Simulation summary

crystal, space group, system, functional, "specific Sharvin conductance, (001) plane [×10¹⁵ S/m²]", "specific Sharvin conductance, (100) plane [×10¹⁵ S/m²]", "specific Sharvin conductance, (110) plane [×10¹⁵ S/m²]", "specific Sharvin conductance, (101) plane [×10¹⁵ S/m²]", "specific Sharvin conductance, (111) plane [×10¹⁵ S/m²]"
La2RhIn8, P4/mmm, r2SCAN structure, LAK, 0.275, 0.460, 0.482, 0.449, 0.469